Calculated properties

Q: What does DFT (PBE) give for Ti₃MoSn₂B₄ in P6̄m2?
A: The magnetic moment is 0.00 μB per atom.

Q: What does r2SCAN meta-GGA give for RhZr₂Se₆ in P3̄1m?
A: The magnetic moment is 0.00 μB per atom.